Relaxed structures from a DFT study of P on N's site at the threading edge (a-type) dislocation in AlN (P63mc)

They can include metastable forms and reference structures, such as a clean host or a free molecule. Learned potentials proposed many of the starting structures, and made any amorphous part.

The defect in the perfect supercell (Al336N335P, charge +2), relaxed in r2SCAN:
672
Lattice="17.088 -18.8346 0 20.1949 18.8346 0 0 0 9.9566" pbc="T T T"
Al 15.485 -14.201 -0.001
Al 35.827 -0.995 0.004
Al 32.642 -0.915 0.004
Al 32.589 4.536 0.003
Al 1.542 -1.263 0.126
Al 3.193 1.929 0.066
Al 33.967 1.937 0.071
Al 16.857 -16.623 0.297
N 15.524 -14.312 1.895
N 18.632 -14.313 1.887
N 21.735 -14.339 1.88
N 10.872 -11.655 1.888
N 23.299 -11.65 1.881
N 13.968 -11.633 1.892
N 17.083 -11.631 1.891
N 20.197 -11.635 1.885
N 9.317 -8.968 1.883
N 12.418 -8.953 1.885
N 21.752 -8.954 1.881
N 24.857 -8.963 1.88
N 15.528 -8.949 1.885
N 18.642 -8.949 1.884
N 7.763 -6.282 1.881
N 10.866 -6.27 1.881
N 13.975 -6.265 1.881
N 17.086 -6.264 1.881
N 20.198 -6.266 1.88
N 23.307 -6.27 1.88
N 26.414 -6.275 1.881
N 29.52 -6.279 1.882
N 6.207 -3.594 1.881
N 9.311 -3.584 1.88
N 12.419 -3.58 1.879
N 15.53 -3.579 1.879
N 18.642 -3.58 1.879
N 21.753 -3.582 1.879
N 24.863 -3.585 1.881
N 27.972 -3.587 1.884
N 31.079 -3.589 1.887
N 4.647 -0.906 1.879
N 7.754 -0.896 1.88
N 10.862 -0.894 1.879
N 13.973 -0.894 1.878
N 17.085 -0.895 1.878
N 20.197 -0.896 1.879
N 23.309 -0.898 1.88
N 26.42 -0.898 1.884
N 29.531 -0.898 1.889
N 32.641 -0.895 1.899
N 35.75 -0.898 1.887
N 3.079 1.803 1.911
N 6.189 1.794 1.873
N 9.303 1.795 1.878
N 12.415 1.793 1.878
N 15.527 1.791 1.877
N 18.64 1.789 1.878
N 21.752 1.788 1.879
N 24.864 1.788 1.882
N 27.975 1.789 1.887
N 31.087 1.793 1.894
N 34.192 1.805 1.888
N 7.752 4.485 1.88
N 10.862 4.483 1.878
N 13.972 4.479 1.878
N 17.083 4.475 1.878
N 20.195 4.473 1.879
N 23.306 4.472 1.881
N 26.416 4.475 1.884
N 29.525 4.481 1.89
N 32.63 4.491 1.899
N 9.314 7.176 1.879
N 12.421 7.171 1.879
N 15.528 7.163 1.879
N 18.638 7.158 1.879
N 21.749 7.156 1.88
N 24.859 7.159 1.882
N 27.965 7.167 1.885
N 17.084 9.846 1.881
N 20.194 9.84 1.881
N 23.304 9.841 1.881
N 10.873 9.866 1.88
N 13.979 9.86 1.88
N 26.41 9.852 1.882
N 15.537 12.549 1.883
N 18.638 12.524 1.884
N 21.75 12.52 1.885
N 24.856 12.533 1.881
N 17.099 15.239 1.885
N 20.193 15.196 1.89
N 23.302 15.212 1.877
N 1.549 -0.964 1.972
N 17.045 -16.96 2.07
Al 13.983 -15.209 2.517
Al 20.185 -15.2 2.489
Al 12.421 -12.533 2.487
Al 15.523 -12.496 2.491
Al 18.645 -12.501 2.482
Al 21.75 -12.532 2.475
Al 10.87 -9.854 2.476
Al 23.305 -9.851 2.471
Al 26.408 -9.863 2.469
Al 13.973 -9.83 2.479
Al 17.086 -9.826 2.477
Al 20.199 -9.833 2.474
Al 9.319 -7.173 2.472
Al 12.422 -7.156 2.473
Al 21.753 -7.157 2.47
Al 24.858 -7.168 2.47
Al 27.963 -7.176 2.47
Al 15.531 -7.149 2.472
Al 18.643 -7.15 2.471
Al 4.672 -4.518 2.474
Al 7.769 -4.491 2.471
Al 10.87 -4.476 2.47
Al 13.977 -4.47 2.47
Al 17.087 -4.468 2.469
Al 20.197 -4.47 2.469
Al 23.306 -4.476 2.47
Al 26.412 -4.483 2.471
Al 29.518 -4.491 2.474
Al 3.144 -1.852 2.501
Al 6.218 -1.806 2.471
Al 9.317 -1.792 2.47
Al 12.422 -1.787 2.468
Al 15.531 -1.785 2.468
Al 18.641 -1.786 2.468
Al 21.751 -1.789 2.469
Al 24.859 -1.793 2.471
Al 27.966 -1.798 2.475
Al 31.071 -1.805 2.482
Al 34.178 -1.816 2.484
Al 1.541 0.871 2.483
Al 4.669 0.877 2.476
Al 7.761 0.896 2.469
Al 10.866 0.899 2.468
Al 13.974 0.899 2.467
Al 17.084 0.898 2.467
Al 20.194 0.896 2.468
Al 23.304 0.894 2.47
Al 26.411 0.892 2.474
Al 29.515 0.89 2.484
Al 32.608 0.881 2.509
Al 35.7 0.867 2.528
Al 6.208 3.594 2.472
Al 9.314 3.59 2.469
Al 12.42 3.586 2.467
Al 15.528 3.583 2.467
Al 18.638 3.58 2.468
Al 21.748 3.579 2.469
Al 24.857 3.579 2.472
Al 27.963 3.583 2.478
Al 31.066 3.592 2.489
Al 7.765 6.285 2.47
Al 10.869 6.278 2.468
Al 13.974 6.271 2.468
Al 17.082 6.265 2.468
Al 20.192 6.262 2.469
Al 23.302 6.263 2.471
Al 26.41 6.268 2.474
Al 29.513 6.279 2.479
Al 18.636 8.946 2.47
Al 21.748 8.944 2.471
Al 24.859 8.949 2.472
Al 12.424 8.964 2.469
Al 15.527 8.953 2.47
Al 27.963 8.962 2.473
Al 13.979 11.649 2.471
Al 17.079 11.631 2.474
Al 20.193 11.624 2.474
Al 23.308 11.626 2.474
Al 26.414 11.641 2.472
Al 15.535 14.334 2.476
Al 18.631 14.303 2.482
Al 21.755 14.301 2.479
Al 20.171 16.968 2.51
Al 17.086 -15.117 2.571
N 13.991 -15.248 4.407
N 17.082 -15.167 4.412
N 20.182 -15.22 4.372
N 12.43 -12.552 4.384
N 15.527 -12.525 4.385
N 18.641 -12.525 4.38
N 21.743 -12.543 4.373
N 10.875 -9.862 4.375
N 23.3 -9.856 4.37
N 26.406 -9.864 4.369
N 13.976 -9.844 4.376
N 17.085 -9.84 4.375
N 20.195 -9.844 4.372
N 9.32 -7.175 4.371
N 12.423 -7.162 4.371
N 15.531 -7.156 4.371
N 18.641 -7.156 4.37
N 21.75 -7.161 4.369
N 24.858 -7.169 4.369
N 27.964 -7.175 4.37
N 4.666 -4.508 4.372
N 7.765 -4.489 4.37
N 10.868 -4.478 4.369
N 13.976 -4.472 4.369
N 17.086 -4.471 4.368
N 20.196 -4.473 4.368
N 23.307 -4.477 4.369
N 26.415 -4.482 4.371
N 29.523 -4.486 4.373
N 3.134 -1.836 4.373
N 6.209 -1.801 4.371
N 9.312 -1.792 4.369
N 12.419 -1.787 4.367
N 15.529 -1.786 4.367
N 18.64 -1.787 4.367
N 21.752 -1.789 4.368
N 24.863 -1.791 4.371
N 27.974 -1.794 4.375
N 31.083 -1.795 4.381
N 34.183 -1.806 4.382
N 1.55 0.882 4.407
N 4.661 0.886 4.362
N 7.754 0.898 4.369
N 10.861 0.899 4.367
N 13.972 0.9 4.367
N 17.083 0.899 4.367
N 20.195 0.897 4.367
N 23.308 0.896 4.37
N 26.419 0.895 4.373
N 29.53 0.895 4.382
N 32.639 0.899 4.401
N 35.705 0.875 4.395
N 6.198 3.588 4.372
N 9.308 3.588 4.368
N 12.416 3.587 4.367
N 15.527 3.585 4.367
N 18.638 3.583 4.367
N 21.75 3.581 4.369
N 24.862 3.581 4.371
N 27.972 3.582 4.377
N 31.08 3.586 4.386
N 7.759 6.28 4.37
N 10.866 6.277 4.368
N 13.973 6.272 4.367
N 17.082 6.269 4.367
N 20.194 6.267 4.368
N 23.305 6.266 4.37
N 26.415 6.268 4.373
N 29.522 6.274 4.377
N 12.423 8.965 4.369
N 15.528 8.957 4.369
N 18.638 8.953 4.369
N 21.749 8.951 4.37
N 24.86 8.953 4.371
N 27.967 8.96 4.372
N 17.082 11.64 4.372
N 20.194 11.636 4.372
N 23.307 11.636 4.371
N 26.414 11.645 4.37
N 13.981 11.653 4.371
N 15.539 14.342 4.376
N 18.634 14.32 4.377
N 21.754 14.321 4.375
N 20.171 16.993 4.378
Al 17.053 -16.986 4.858
Al 1.558 -0.981 4.888
Al 3.142 1.821 4.908
Al 15.518 -14.297 4.999
Al 18.652 -14.298 4.991
Al 21.755 -14.327 4.965
Al 10.867 -11.65 4.968
Al 13.968 -11.625 4.971
Al 17.087 -11.62 4.97
Al 20.202 -11.626 4.965
Al 23.306 -11.644 4.96
Al 9.317 -8.967 4.962
Al 24.858 -8.96 4.959
Al 12.419 -8.948 4.964
Al 15.53 -8.941 4.964
Al 18.644 -8.941 4.962
Al 21.754 -8.948 4.96
Al 7.767 -6.284 4.96
Al 10.869 -6.269 4.96
Al 13.976 -6.261 4.96
Al 17.087 -6.258 4.96
Al 20.198 -6.261 4.959
Al 23.307 -6.267 4.959
Al 26.412 -6.276 4.96
Al 29.516 -6.284 4.961
Al 6.216 -3.6 4.96
Al 9.318 -3.586 4.959
Al 12.423 -3.578 4.958
Al 15.532 -3.576 4.958
Al 18.642 -3.576 4.958
Al 21.752 -3.579 4.958
Al 24.86 -3.584 4.96
Al 27.966 -3.59 4.963
Al 31.072 -3.598 4.966
Al 4.668 -0.913 4.968
Al 7.766 -0.899 4.959
Al 10.869 -0.893 4.957
Al 13.976 -0.892 4.957
Al 17.086 -0.892 4.957
Al 20.196 -0.894 4.957
Al 23.305 -0.897 4.959
Al 26.413 -0.899 4.963
Al 29.52 -0.903 4.969
Al 32.628 -0.911 4.976
Al 35.73 -0.93 4.979
Al 6.216 1.796 4.964
Al 9.316 1.796 4.958
Al 12.421 1.794 4.957
Al 15.529 1.793 4.956
Al 18.639 1.79 4.957
Al 21.749 1.789 4.958
Al 24.858 1.788 4.961
Al 27.964 1.79 4.966
Al 31.067 1.795 4.979
Al 34.176 1.795 5.007
Al 7.764 4.49 4.959
Al 10.869 4.485 4.957
Al 13.975 4.479 4.956
Al 17.083 4.475 4.957
Al 20.193 4.473 4.958
Al 23.302 4.473 4.96
Al 26.41 4.477 4.963
Al 29.513 4.485 4.97
Al 32.614 4.498 4.98
Al 9.319 7.178 4.958
Al 12.423 7.171 4.957
Al 15.529 7.162 4.957
Al 18.638 7.157 4.958
Al 21.748 7.155 4.959
Al 24.856 7.159 4.961
Al 27.961 7.17 4.964
Al 17.082 9.842 4.96
Al 20.193 9.837 4.96
Al 23.304 9.839 4.96
Al 10.874 9.865 4.958
Al 13.978 9.856 4.959
Al 26.41 9.851 4.961
Al 15.533 12.54 4.963
Al 18.636 12.518 4.963
Al 21.751 12.517 4.962
Al 24.86 12.528 4.961
Al 17.089 15.223 4.971
Al 20.192 15.188 4.968
Al 23.312 15.201 4.971
N 17.066 -16.957 6.72
N 1.557 -0.972 6.764
N 3.118 1.818 6.807
N 15.522 -14.308 6.889
N 18.641 -14.317 6.885
N 21.738 -14.338 6.865
N 10.873 -11.655 6.867
N 13.97 -11.632 6.867
N 17.085 -11.631 6.868
N 20.196 -11.636 6.863
N 23.299 -11.65 6.859
N 9.317 -8.968 6.861
N 12.418 -8.953 6.862
N 21.752 -8.954 6.859
N 24.857 -8.963 6.858
N 15.529 -8.948 6.863
N 18.642 -8.948 6.861
N 7.763 -6.281 6.86
N 10.866 -6.27 6.859
N 13.975 -6.265 6.859
N 17.086 -6.264 6.859
N 20.198 -6.266 6.858
N 23.307 -6.27 6.858
N 26.414 -6.275 6.859
N 29.52 -6.279 6.861
N 6.207 -3.592 6.86
N 9.312 -3.584 6.858
N 12.42 -3.58 6.857
N 15.53 -3.579 6.857
N 18.642 -3.58 6.857
N 21.753 -3.582 6.857
N 24.863 -3.585 6.859
N 27.972 -3.587 6.862
N 31.08 -3.589 6.866
N 4.644 -0.901 6.87
N 7.753 -0.897 6.859
N 10.862 -0.894 6.857
N 13.973 -0.894 6.856
N 17.085 -0.895 6.856
N 20.197 -0.896 6.857
N 23.309 -0.898 6.859
N 26.421 -0.899 6.862
N 29.533 -0.9 6.869
N 32.647 -0.899 6.878
N 35.766 -0.91 6.878
N 6.192 1.793 6.867
N 9.304 1.794 6.858
N 12.415 1.793 6.856
N 15.527 1.791 6.856
N 18.64 1.789 6.856
N 21.752 1.788 6.857
N 24.864 1.787 6.86
N 27.976 1.789 6.866
N 31.093 1.791 6.88
N 34.223 1.786 6.932
N 7.754 4.486 6.859
N 10.862 4.483 6.857
N 13.972 4.479 6.856
N 17.083 4.475 6.856
N 20.195 4.473 6.857
N 23.306 4.472 6.859
N 26.417 4.475 6.863
N 29.525 4.48 6.87
N 32.63 4.488 6.881
N 9.315 7.176 6.858
N 12.421 7.172 6.857
N 15.529 7.164 6.857
N 18.638 7.158 6.857
N 21.749 7.156 6.858
N 24.859 7.159 6.86
N 27.966 7.167 6.863
N 17.084 9.846 6.858
N 20.194 9.839 6.859
N 23.304 9.84 6.859
N 10.873 9.866 6.858
N 13.979 9.86 6.859
N 26.41 9.851 6.86
N 15.538 12.55 6.863
N 18.639 12.524 6.86
N 21.751 12.518 6.859
N 24.857 12.533 6.859
N 17.1 15.243 6.873
N 20.198 15.193 6.86
N 23.303 15.213 6.868
Al 1.532 0.884 6.993
Al 17.082 -15.203 7.432
Al 20.189 -15.227 7.439
Al 21.749 -12.532 7.448
Al 23.305 -9.85 7.448
Al 26.408 -9.862 7.447
Al 9.319 -7.173 7.449
Al 12.422 -7.156 7.45
Al 21.752 -7.157 7.448
Al 24.858 -7.167 7.448
Al 27.963 -7.176 7.448
Al 15.531 -7.149 7.45
Al 18.643 -7.15 7.449
Al 4.672 -4.516 7.447
Al 7.768 -4.49 7.448
Al 10.87 -4.476 7.448
Al 13.977 -4.469 7.448
Al 17.087 -4.468 7.447
Al 20.197 -4.47 7.447
Al 23.306 -4.476 7.448
Al 26.413 -4.483 7.449
Al 3.103 -1.83 7.433
Al 9.316 -1.793 7.447
Al 12.422 -1.787 7.446
Al 15.531 -1.785 7.446
Al 18.641 -1.786 7.446
Al 21.751 -1.789 7.447
Al 24.86 -1.793 7.449
Al 4.641 0.894 7.435
Al 7.759 0.895 7.445
Al 10.866 0.899 7.446
Al 13.974 0.899 7.446
Al 17.084 0.898 7.446
Al 20.194 0.896 7.446
Al 23.304 0.894 7.448
Al 35.829 0.894 7.375
Al 6.208 3.595 7.446
Al 9.314 3.589 7.446
Al 12.42 3.586 7.446
Al 15.528 3.583 7.446
Al 18.638 3.58 7.446
Al 21.748 3.579 7.447
Al 24.857 3.579 7.45
Al 7.765 6.285 7.447
Al 10.869 6.278 7.447
Al 13.974 6.271 7.446
Al 17.082 6.265 7.446
Al 20.192 6.262 7.447
Al 23.303 6.263 7.449
Al 18.636 8.946 7.448
Al 21.748 8.944 7.448
Al 24.859 8.949 7.449
Al 12.424 8.964 7.447
Al 15.528 8.953 7.448
Al 13.979 11.65 7.45
Al 17.08 11.631 7.45
Al 20.193 11.623 7.45
Al 23.308 11.626 7.449
Al 26.414 11.641 7.449
Al 20.22 16.971 7.439
Al 13.987 -15.225 7.457
Al 12.423 -12.535 7.455
Al 15.525 -12.498 7.457
Al 18.643 -12.507 7.458
Al 10.87 -9.854 7.452
Al 13.972 -9.831 7.453
Al 17.087 -9.826 7.453
Al 20.199 -9.834 7.45
Al 29.519 -4.49 7.452
Al 6.212 -1.803 7.45
Al 27.968 -1.798 7.453
Al 31.078 -1.803 7.458
Al 34.196 -1.805 7.459
Al 26.412 0.892 7.451
Al 29.52 0.89 7.454
Al 32.636 0.886 7.454
Al 27.964 3.582 7.455
Al 31.069 3.59 7.461
Al 26.41 6.268 7.451
Al 29.515 6.279 7.455
Al 27.964 8.962 7.451
Al 15.536 14.337 7.454
Al 18.636 14.305 7.451
Al 21.755 14.297 7.45
P 1.039 0.739 9.212
N 21.742 -12.531 9.349
N 23.301 -9.853 9.348
N 26.406 -9.864 9.347
N 20.196 -9.835 9.35
N 9.32 -7.173 9.349
N 12.421 -7.155 9.349
N 18.642 -7.151 9.348
N 21.751 -7.158 9.347
N 24.858 -7.168 9.347
N 27.964 -7.175 9.348
N 15.531 -7.149 9.349
N 4.682 -4.525 9.345
N 7.766 -4.487 9.348
N 10.867 -4.475 9.347
N 13.975 -4.47 9.347
N 17.086 -4.468 9.347
N 20.197 -4.471 9.347
N 23.307 -4.476 9.347
N 26.416 -4.481 9.349
N 3.117 -1.87 9.349
N 9.307 -1.79 9.347
N 12.417 -1.786 9.346
N 15.528 -1.785 9.345
N 18.64 -1.786 9.346
N 21.752 -1.788 9.347
N 24.864 -1.791 9.349
N 36.312 0.792 9.284
N 7.738 0.896 9.347
N 10.856 0.899 9.346
N 13.97 0.9 9.345
N 17.082 0.899 9.345
N 20.195 0.898 9.346
N 23.307 0.895 9.348
N 6.19 3.59 9.349
N 9.304 3.587 9.347
N 12.415 3.586 9.345
N 15.526 3.584 9.345
N 18.638 3.582 9.345
N 21.75 3.581 9.347
N 24.862 3.58 9.35
N 7.758 6.28 9.348
N 10.865 6.276 9.346
N 13.971 6.271 9.345
N 17.081 6.268 9.346
N 20.193 6.266 9.347
N 23.306 6.265 9.348
N 18.636 8.95 9.348
N 21.75 8.948 9.348
N 24.863 8.949 9.348
N 12.423 8.965 9.347
N 15.525 8.954 9.347
N 17.074 11.63 9.348
N 23.313 11.625 9.348
N 26.419 11.639 9.348
N 13.981 11.655 9.349
N 18.617 14.285 9.349
N 13.989 -15.209 9.371
N 20.173 -15.201 9.351
N 17.034 -15.074 9.355
N 12.427 -12.533 9.358
N 15.512 -12.464 9.355
N 18.64 -12.496 9.356
N 10.873 -9.856 9.352
N 13.97 -9.824 9.352
N 17.086 -9.824 9.352
N 29.524 -4.484 9.352
N 6.196 -1.795 9.351
N 27.976 -1.794 9.353
N 31.095 -1.791 9.36
N 34.223 -1.769 9.364
N 4.58 0.899 9.351
N 26.418 0.893 9.351
N 29.525 0.89 9.355
N 32.642 0.893 9.362
N 27.972 3.58 9.355
N 31.082 3.585 9.366
N 26.416 6.267 9.351
N 29.522 6.274 9.355
N 27.968 8.959 9.35
N 20.192 11.627 9.351
N 21.763 14.283 9.353
N 15.542 14.35 9.354
N 20.192 16.849 9.352
Al 18.641 -14.258 9.946
Al 21.761 -14.304 9.939
Al 10.861 -11.64 9.946
Al 17.086 -11.596 9.948
Al 20.204 -11.612 9.943
Al 23.308 -11.638 9.938
Al 9.315 -8.964 9.94
Al 24.859 -8.958 9.937
Al 12.414 -8.938 9.942
Al 15.528 -8.931 9.942
Al 18.645 -8.933 9.941
Al 21.756 -8.944 9.939
Al 7.767 -6.283 9.938
Al 10.868 -6.265 9.938
Al 13.975 -6.257 9.938
Al 17.087 -6.255 9.938
Al 20.199 -6.258 9.937
Al 23.307 -6.266 9.937
Al 26.412 -6.275 9.938
Al 29.516 -6.283 9.939
Al 6.217 -3.6 9.938
Al 9.317 -3.584 9.937
Al 12.422 -3.577 9.936
Al 15.531 -3.574 9.936
Al 18.642 -3.575 9.936
Al 21.752 -3.579 9.937
Al 24.86 -3.584 9.938
Al 27.966 -3.591 9.941
Al 31.073 -3.596 9.945
Al 4.643 -0.921 9.941
Al 7.759 -0.9 9.938
Al 10.866 -0.893 9.936
Al 13.975 -0.891 9.935
Al 17.085 -0.892 9.935
Al 20.196 -0.894 9.936
Al 23.306 -0.897 9.937
Al 26.414 -0.9 9.941
Al 29.523 -0.907 9.947
Al 6.207 1.8 9.935
Al 9.309 1.795 9.935
Al 12.418 1.794 9.935
Al 15.528 1.792 9.934
Al 18.639 1.79 9.935
Al 21.749 1.788 9.936
Al 24.857 1.788 9.939
Al 27.959 1.789 9.944
Al 7.763 4.491 9.937
Al 10.867 4.484 9.935
Al 13.973 4.479 9.935
Al 17.083 4.474 9.935
Al 20.193 4.472 9.936
Al 23.302 4.472 9.938
Al 26.409 4.476 9.941
Al 29.509 4.487 9.948
Al 9.319 7.178 9.936
Al 12.423 7.171 9.935
Al 15.527 7.16 9.936
Al 18.637 7.154 9.936
Al 21.748 7.153 9.937
Al 24.857 7.157 9.939
Al 27.96 7.169 9.942
Al 17.079 9.836 9.938
Al 20.192 9.83 9.939
Al 23.306 9.831 9.939
Al 26.412 9.847 9.939
Al 10.874 9.865 9.937
Al 13.977 9.856 9.937
Al 15.533 12.542 9.939
Al 18.626 12.496 9.942
Al 21.756 12.491 9.943
Al 24.867 12.516 9.939
Al 20.18 15.092 9.95
Al 17.096 15.225 9.942
Al 23.329 15.154 9.935
Al 13.955 -11.593 9.951
Al 31.038 1.795 9.954
